Computed values

When TiAl(101)/Ti-terminated Ti5Si3(0001) is calculated with r2SCAN+rVV10, the work of separation is 3.08 J/m², the work of adhesion (at most twice the metal's surface energy) is 3.08 J/m², the contact angle is 60 degrees and the spacing is 1.55 Å.

We ran r2SCAN+rVV10 on In(101)/TiO2-terminated SrTiO3(001) (remark: this method failed a lab check: a work of adhesion's change between two substrates) and found that its work of separation is 0.70 J/m², its work of adhesion (at most twice the metal's surface energy) is 0.70 J/m² and its contact angle is 69 degrees.